Simulation summary

When NbOBr2 in C2 (gap: HSE06, wavelength: 473, thickness: 500) is calculated with r2SCAN+D4 with independent particles and HSE06's gap, at 473 nm, the refractive index at 473 nm is 2.69 and the optical anisotropy Δn (473 nm) is 0.871.